r2SCAN run on B2 IrYb(110) slab, 13.9 Å thick layer (remark: doubtful) finished: D(E) averaged from about 0.2 eV below to about 0.2 eV above E_F = 3.733 states/eV per atom
vdW-DF3-opt1 run on LaCuO3 (Ama2), (010) surface, 6.3 Å film (remark: doubtful: it includes the strain energy of another functional's geometry) finished: surface formation energy = 1.15 J/m2
HSE12 run on Ti3NbO8 (No. 12), Hf substitutional on Ti (site 1 of 2), on 1 of 12 sublattice sites (remark: doubtful: the cells may differ in a second way, such as a distortion that only some of them made, so their differences needn't come from the stated change) finished: D(E) averaged from about 0.4 eV below to about 0.4 eV above E_F = 0.228 states/eV per atom
r2SCAN run on Cd3PbSe2Te2 (No. 8), P substitutional on Se (4-fold site), on 1 of 8 sublattice sites finished: theoretical occupied-unoccupied gap = 0.000 eV
r2SCAN run on Co2PtNiCu4 (P3m1) finished: D(E) averaged from about 0.2 eV below to about 0.2 eV above E_F = 0.560 states/eV per atom, spin polarization ratio near the Fermi energy = -40.68 %, maximum site-projected spin moment = 1.950 μB
PBEsol+DMFT run on Al2CuO4 (No. 70), Ge substitutional on Cu, on 1 of 4 sublattice sites finished: long-time d-shell moment in the paramagnet (maximum over sites) = 0.002 μB, largest instantaneous d-shell moment m_inst = 0.144 μB
LDA run on TiLi2N2(11-20) slab (No. 164), 9.1 Å thick layer finished: VBM depth below vacuum = 3.99 eV
mBEEF run on Ni5FeP (No. 123) finished: total magnetic moment per atom = 0.72 μB/atom
LDA run on Al2ZnPtCa(100) slab (No. 107), 6.2 Å thick layer (remark: doubtful: it includes the strain energy of another functional's geometry) finished: surface formation energy = 1.42 J/m2
HISS run on CsMgBr3 (P63/mmc), (10-10) surface, 19.6 Å film (remark: doubtful: it includes the strain energy of another functional's geometry) finished: surface formation energy = 0.08 J/m2
GAM run on Ta4HfC5 (No. 139) finished: D(E) averaged from about 0.2 eV below to about 0.2 eV above E_F = 0.298 states/eV per atom
rMS-RPBEl run on Al3Au2RhZrHf2 (No. 38), Ti substitutional on Zr, on 1 of 4 sublattice sites finished: D(E) averaged from about 0.4 eV below to about 0.4 eV above E_F = 0.527 states/eV per atom
r2SCAN run on AlMo5Nb6(001) slab (No. 71), 6.8 Å thick layer finished: D(E) averaged from about 0.2 eV below to about 0.2 eV above E_F = 1.056 states/eV per atom
PET-OMAD-S (machine-learned potential) run on In3CuLa(100) slab (No. 107), 4.5 Å thick layer finished: surface formation energy = 0.83 J/m2
PET-MAD-S 1.6 (machine-learned potential) run on Zn6TaTi2(10-10) slab (No. 191), 12.6 Å thick layer finished: surface formation energy = 1.68 J/m2
PBEsol run on MnTi9Ge7 (No. 143), near configuration finished: D(E) averaged from about 0.4 eV below to about 0.4 eV above E_F = 0.697 states/eV per atom, spin polarization ratio near the Fermi energy = 5.87 %, total spin magnetic moment of the cell = 3.125 μB, maximum site-projected spin moment = 2.335 μB, defect–defect interaction energy (negative if attractive) = 0.127 eV